First-principles data

Crystal & Space group & System & Method & Substitutional energy [eV] \\
\hline
NbTa$_{2}$CrC$_{4}$ & R3m, no. 160 & Sn$_{Nb}$ center, 1 out of 4 & MACE-MPA-0 (machine-learned potential) & 5.06 \\